First-principles data

[GFN1-xTB (tight binding)] ordered Si3.5Ge0.5C3 (space group Cm), point defect Al_Si (site 2 of 7), Al doping level: 7.14%: electronic DOS in a window of about ±0.4 eV centered on the Fermi energy = 0.051 states/eV per atom
[DFT (r2SCAN)] TiSi3C4 (space group P3m1), (11-20) surface, 7.8 Å film: electron affinity (EA) = 3.8 eV
[DFT (PBEsol)] Ga3Te2S, ultrathin sheet: highest zone-center phonon frequency of the computed cell = 318.4 cm-1
[DFT (r2SCAN)] Pt2La3 (space group R-3): volume = 28 Å³ per atom
[SevenNet-0 (machine-learned potential)] LaRu2Si2 (space group I4/mmm), Ge substituting for Si, 1 in 10: energy of substitution = 0.4 eV
[DFT (PBEsol)] ordered Sn0.5Ge0.5Sb2Te4 (space group P-1), neutral point defect Ge_Sb (site 2 of 2), 28 atoms/cell: electronic DOS in a window of about ±0.4 eV centered on the Fermi energy = 0.427 states/eV per atom
[DFT (PBEsol)] ordered Cd0.2Hg0.2Zn0.6S (space group R3m): mh* (harmonic average over directions) = 0.334 m0, shear modulus (VRH average) = 22.89 GPa, isotropic Young's modulus in the Voigt–Reuss–Hill (VRH) scheme = 61.87 GPa, C11 = 104.1 GPa, C12 = 48.47 GPa
[r2SCAN+D3(BJ)] As2S3 (space group C2/m), C substituting for As (6-fold site), 1 in 12: cell length a = 13.08 Å, b-axis length = 3.588 Å, lattice parameter c = 9.309 Å, ⟨dNN⟩ (dopant site, 6-fold coordination) = 2.411 Å, ΔV/V (per-atom volumes) = -0.083 %
[DFT (PBEsol)] CdLi, (111)-oriented film, ~8 Å thick: work function = 4.1 eV
[PET-OMat-S (machine-learned potential)] NiCo2Fe3 (space group P4/mmm): C44 = 105.4 GPa
[DFT-LDA] PtZrSe2Te2, ultrathin sheet (remark: doubtful): ionisation energy = 5.0 eV
[DFT (r2SCAN)] Li8BC7 (space group P-1), pair arrangement: intermediate: E_int of the pair (< 0 for attraction) = -3.725 eV